First-principles data

LAK on r²SCAN geometries run on amorphous InGaZnO4 (cooled at 3 K/ps), O atom (bonded to 1 In and 2 Ga at 1.90 to 2.11 Å), defect-free, quenched sample 1 (remark: such values missed their lab check; a learned potential made the glass) finished: ¹⁷O quadrupole coupling constant (C_Q) = 3.80 MHz